First-principles data

V4AuAlB2 [P-6m2, No. 187] was studied in AM05 (remark: doubtful: it includes the strain energy of another functional's geometry), where its formation energy from the elements equals -0.30 eV atom⁻¹.

Within DFT-PBEsol, Rb2WBr6 [Fm-3m] is found to have a formation energy from the elements of -1.17 eV atom⁻¹. Measurements on it find a formation enthalpy of -1106 kJ/mol (single crystal, 298 K).

Within DFT-PBEsol, Pd3Pt2Ni3 [R3m, No. 160] (ferromagnetic) is found to have a formation energy from the elements of 0.01 eV atom⁻¹.

Cs3Cl2Br [P-6m2, No. 187] was studied in DFT (LDA) (remark: doubtful: it includes the strain energy of another functional's geometry), where its formation energy from the elements equals -2.08 eV atom⁻¹.

Within DFT-HSE06, Pb3Zn3S4Te2 [P3m1, No. 156] is found to have a formation energy from the elements of -0.51 eV atom⁻¹.

Within DFT-HSE06, Bi2SbAsS6Se2 [P1, No. 1] is found to have a formation energy from the elements of -0.10 eV atom⁻¹.

Within DFT-PBEsol, Sr6ZnGa [Cmmm, No. 65] is found to have a formation energy from the elements of -0.13 eV atom⁻¹.

Within SevenNet-l3i5+D3(BJ) (machine-learned potential), BaAl2ZrO6 [R32, No. 155] is found to have a formation energy from the elements of -2.94 eV atom⁻¹.

Within DFT-r2SCAN, Cu2ZnGeTe3Se [P1, No. 1] (P1 atomic arrangement with 42% mixed pairs) is found to have a formation energy from the elements of -0.27 eV atom⁻¹.

Within MACE-MPA-0 (machine-learned potential), CdPd5Zn2 [P42/mmc] is found to have a formation energy from the elements of -0.41 eV atom⁻¹.

Within DFT-PBEsol, Fe6GaAl [P4/mmm, No. 123] is found to have a formation energy from the elements of -0.16 eV atom⁻¹.

BaMgAu2Zn [F222, No. 22] (ordered, space group F222) was studied in DFT-r2SCAN, where its formation energy from the elements equals -0.61 eV atom⁻¹.

Within DFT-PBEsol, Ti2Cr2C3 [R3m] is found to have a formation energy from the elements of -0.38 eV atom⁻¹.

Within PET-OMat-S (machine-learned potential), Na3ReH6 [Fm-3m, No. 225] is found to have a formation energy from the elements of -0.04 eV atom⁻¹.

Hf2Co2Cu [P4/mbm, No. 127] was studied in DFT-r2SCAN, where its formation energy from the elements equals -0.14 eV atom⁻¹.

Within DFT-HSE06, Ba3Y2MoO9 [P-3m1, No. 164] is found to have a formation energy from the elements of -3.04 eV atom⁻¹.

paramelaconite (Cu4O3) was studied in MACE-MPA-0 (machine-learned potential), where its formation energy from the elements equals -0.61 eV atom⁻¹.

Within DFT-r2SCAN, CrSi2 [P4/mmm] (remark: not the ground state) is found to have a formation energy from the elements of -0.09 eV atom⁻¹. Experiment gives CrSi2 (P6222) a formation enthalpy of -0.334 eV/atom (298 K).

Within DFT (LDA), Nb4Pt5Pd [P4/mmm, No. 123] (remark: doubtful: it includes the strain energy of another functional's geometry) is found to have a formation energy from the elements of -0.57 eV atom⁻¹.

Within SCAN+rVV10, GaAl3N3As [P3m1] is found to have a formation energy from the elements of -0.85 eV atom⁻¹.

FeB-type HfSi [Pnma] was studied in DFT-PBEsol, where its formation energy from the elements equals -0.90 eV atom⁻¹. Experimentally, it has a formation enthalpy of -34 kcal/mol, or -0.737 eV/atom (298 K, listed as formation energy).

Sr2La2CoW2O12 [R-3m, No. 166] was studied in DFT-r2SCAN, where its formation energy from the elements equals -2.93 eV atom⁻¹.

KBrF6 [R-3m] was studied in PET-MAD-S 1.6 (machine-learned potential), where its formation energy from the elements equals -1.61 eV atom⁻¹.

Within DFT-r2SCAN, Al2NP [R3m, No. 160] is found to have a formation energy from the elements of -0.83 eV atom⁻¹.